Crystal	Case	Theory	Remark	Lower limit of log10 of the uptake rate on Mo(110) over that on SiO2 (150 °C)	Lower limit of log10 of the uptake rate on Mo(110) over that on SiO2 (250 °C)	Lower limit of log10 of the uptake rate on Mo(110) over that on SiO2 (350 °C)	Upper limit of log10 of the uptake rate on Mo(110) over that on SiO2 (150 °C)	Upper limit of log10 of the uptake rate on Mo(110) over that on SiO2 (250 °C)	Upper limit of log10 of the uptake rate on Mo(110) over that on SiO2 (350 °C)
clean Mo(110) vs. amorphous SiO2 with 4.1 OH/nm²	initial uptake of bis(ethylbenzene)molybdenum after the inhibitor aniline (100 Pa; a layer with a one-molecule gap in each cell wherever it stays), precursor at 10 Pa	transition-state theory on optB88-vdW//r²SCAN+rVV10 (no better than guessing on published processes)	r2SCAN+rVV10 missed its lab check on sticking probabilities; first steps on ideal surfaces, not a film's selectivity; one patch of a glass that a learned potential made; the limits are for a further step that takes 1 s or no time; the slab has a lower form; this approach missed its lab check on selectivity; uptake on Mo(110) may be too high; uptake on SiO2 is rough	0.0	2.0	2.6	3.2	6.3	8.4